orthorhombic TaTe3 in No. 63
functional: r²SCAN+rVV10
ΔHf: -0.33 eV per atom

Ti2Mo2C3 in C2/m
functional: DFT-r2SCAN
ΔHf: -0.62 eV per atom

orthorhombic Dy6TlSi2 in No. 71
functional: DFT-r2SCAN
ΔHf: -0.59 eV per atom

trigonal BaCa2MgSi2O8 in No. 147
functional: DFT-r2SCAN
ΔHf: -3.27 eV per atom